DFT results

r2SCAN+rVV10 predicts that an As dangling bond (backed by two Ga and one As) near the interface of Al2O3 on As-terminated GaAs(001) (1.6 Å into the GaAs from interface 2, the lower As-terminated (001) face of GaAs against Al2O3, total charge 0, reaction: As• + H2 → As-H + H) (remark: one path at one site in one model; the bonds that change differ from those named; the released atom ends up bonded, not free; not checked against measurements) has an energy of the transition state relative to the neutral passivated site alone and a free H atom of -2.09 eV and an energy of the final state relative to the neutral passivated site alone and a free H atom of -2.32 eV.